When Cd1 S1 Se5 Zn5 in #6 is calculated with MACE-MPA-0+D3(BJ) (machine-learned potential), the bulk modulus is 63 GPa. When Ga1 Mg6 Zn1 in #200 is calculated with DFT (PBEsol), the bulk modulus is 43 GPa. We ran DFT (PBEsol) on Ag2 Rb2 Se1 Te1 in #187 and found that its bulk modulus is 29 GPa. We ran MACE-MPA-0 (machine-learned potential) on LaYAuZn in P4mm and found that its bulk modulus is 59 GPa.